{"formula": "Hf3Ta2SbN6", "sg": "#156", "xc": "AM05", "electronic density of states near the Fermi level (within about 0.4 eV) [states/eV per atom]": 0.191}
{"formula": "InAl5P2As4", "sg": "#156", "case": "1.5 GPa", "xc": "GGA-PBEsol", "directionally averaged hole effective mass (harmonic mean) [m₀]": 0.271}
{"formula": "ruthenium monosilicide", "sg": "#225", "xc": "DFT-LDA", "remark": "doubtful: it includes the strain energy of another functional's geometry", "relative energy vs. the P4/nmm polymorph [meV per atom]": 523.1}
{"formula": "PbCu2O3", "sg": "#65", "xc": "MACE-MPA-0 (machine-learned potential)", "remark": "without LO-TO splitting", "ω_max(Γ) [1/cm]": 501}